Compound; Symmetry; Case; Theory; Remark; Heat of formation [eV atom⁻¹]
Ga3 Mg2 Ni1; R-3m, #166; -; DFT-PBEsol; -; -0.25
ordered InGaS2.5Se0.5; C2, #5; -; DFT-PBEsol; -; -0.52
Ag2 Hg1 Se2 Si1 Te2; Cm, #8; Cm order with 58% unlike pairs; DFT (r2SCAN); -; -0.22
ordered CoAl0.5In0.5; P-3m1, #164; -; DFT (LDA); doubtful: it includes the strain energy of another functional's geometry; -0.21
V4WC4P; R-3m; -; optB86b-vdW; -; -0.42
TaSnSi6C4Ge4; Amm2; -; hybrid DFT (HSE06); doubtful: it includes the strain energy of another functional's geometry; 0.37
Ag1 Ba2 F2 Li1 Te2; P-4m2, #115; -; hybrid DFT (HSE06); -; -2.34
RbLiWO4; P31c; -; vdW-DF-cx; -; -2.40